Calculated properties

Task: estimate the r²SCAN+rVV10 result for BaMgTe2 in No. 62.
Answer: shear elastic modulus 19 GPa and elastic modulus 47 GPa

Task: estimate the PBEsol result for Sc2CoIn in No. 123.
Answer: shear elastic modulus 41 GPa and elastic modulus 107 GPa

Task: estimate the r2SCAN result for Hf2MnZn in No. 123.
Answer: shear elastic modulus 69 GPa and elastic modulus 179 GPa

Q: What does r2SCAN give for KCuTiSe3 in No. 11?
A: The shear elastic modulus is 20 GPa and the elastic modulus is 52 GPa.